{"compound": "oxygen vacancy near the GeO2/Ge(001) interface", "system": "2.7 Å deep in the a-GeO2 layer measured from interface 1, bonded to 2 Ge", "method": "r²SCAN", "remark": "one site in one model; a metastable level in HSE06; includes a wider rearrangement of the stack; the carrier is trapped on other atoms nearby; its rebonding leaves an atom further out short of a bond; not converged with the cell's size; a charge may be bound only by the small cell; the same calculation in HSE06 missed its lab check", "transition level above valence band of Ge (-1/-2) [eV]": 0.04}
{"compound": "interstitial H near the interface of HfO2 on Ge(001)", "system": "0.2 Å into the Ge from interface 1, the upper (001) face of Ge against HfO2, bonded to 1 O at charge +1, bonded to 1 O at charge -1", "method": "r²SCAN", "remark": "one site in one model; one charge is only metastable; its rebonding leaves an atom further out short of a bond; the H stays a proton, with its electrons on the stack's own atoms; the same calculation in HSE06 missed its lab check", "transition level above valence band of Ge (0/-1) [eV]": -0.98}